{"compound": "LaPt3In3", "space_group": "P63/m", "method": "r2SCAN", "bare intraband plasma frequency ħω_p [eV]": 3.06, "unscreened plasma energy (minimum over polarisation directions) [eV]": 2.56, "lowest plasmon excitation energy [eV]": 11.25, "localised surface plasmon Q factor (−ε_1/ε_2) for 633 nm light": 0.30, "total solar absorptance of an opaque surface [%]": 40, "T_vis of a 10 nm film [%]": 32}
{"compound": "Mg₂NiRuSb₂", "space_group": "Ibam", "method": "r2SCAN", "bare intraband plasma frequency ħω_p [eV]": 2.84, "unscreened plasma energy (minimum over polarisation directions) [eV]": 2.54, "lowest plasmon excitation energy [eV]": 17.00, "total solar absorptance of an opaque surface [%]": 56, "T_vis of a 10 nm film [%]": 44, "width of the photon-energy range with hyperbolic dispersion [eV]": 0.00}